Computed values

We ran rev-vdW-DF2 on the elementary step CoH(PF₃)* + * → Co(PF₃)* + H* on CoSi₂(111) with Si termination (remark: this method puts whole depositions too far uphill) and found that its reaction energy at infinite separation of the adsorbed species is -0.20 eV.
When the step with initial state CN* and final state C* + N* on Ru (0001) is calculated with RPBE//rev-vdW-DF2 (remark: not checked against measurements), the reaction energy at infinite separation of the adsorbed species is -0.79 eV.
When CH₃CHCH₂(a) → CH₂CHCH₂(a) + H(a) on NiAl(110)-Al/Ni is calculated with optB88-vdW//rev-vdW-DF2 (remark: not checked against measurements), the reaction energy at infinite separation of the adsorbed species is 0.21 eV.
When the reaction Mo(OH)Cl4* + H* → MoCl4* + H2O* on Mo(111) is calculated with RPBE//rev-vdW-DF2 (remark: this method puts whole depositions too far uphill), the reaction energy at infinite separation of the adsorbed species is 0.87 eV.
When the conversion of adsorbed C5H4Et and one O adatom into the adsorbates cyclo[C(CHCH₃)CHCHCHCH] and OH on Rh(111) is calculated with r²SCAN+rVV10//rev-vdW-DF2 (remark: not checked against measurements; the slab's lower magnetic state isn't used), the reaction energy at infinite separation of the adsorbed species is -0.27 eV.
We ran optB88-vdW//r²SCAN+rVV10 on the reaction [C4H9S]* + Hf(NMe2)4 → NMe2* + [C4H9S]Hf(NMe2)3 (Hf(NMe2)4 = tetrakis(dimethylamido)hafnium) at a full inhibitor layer of butanethiol (bound by BuSH → C4H9S* + ½ H2; 5.6 per nm²), less one molecule per cell, on clean Cu(110) surface (1.08 nm² surface unit cell) (remark: not checked against measurements; a surface atom is drawn up, over an unknown barrier) and found that its energy of the separated products relative to the separated reactants is 1.92 eV.
We ran rev-vdW-DF2 on CCHCHCHC(a) → CHCHC(a) + CHC(a) at the Al-terminated Al₃Ti(110) surface (remark: not checked against measurements) and found that its reaction energy at infinite separation of the adsorbed species is 0.39 eV.
We ran rev-vdW-DF2 on r²SCAN+rVV10 geometries on the reaction Si-CH3 + CH3OH → Si-OCH3 + CH4 of one molecule with one Si-CH3 bond in hydrogenated amorphous silicon carbonitride (SiCN:H) with 39% H (modelled as Si36N22C28H54) (lowest found in a search over such bonds) (remark: the same calculation in r2SCAN+rVV10 missed its lab check on reaction energies; the glass is a bond-switching model) and found that its energy change on reaction (starting from the free gas and the empty glass, by-product lost to the gas phase, negative if energetically favoured) is -1.46 eV.